We ran rev-vdW-DF2//r2SCAN+rVV10 on the reaction O-H* + O-Fe(C5H5)* → (O)2Fe* + CpH (later ligand exchange; following O-H* + FeCp2 → O-Fe(C5H5)* + CpH; the grafted Fe is bonded to one O and one OH of the surface) on amorphous SiO2 with 4.1 OH per nm² (1.45 nm² cell) (remark: not checked against measurements; may be largely strain; one patch of a glass that a learned potential made; the path was followed in a higher electronic state) and found that its ΔE(ads. products), pre-desorption reaction energy is 0.20 eV and its energy required to desorb the gaseous product is 1.43 eV.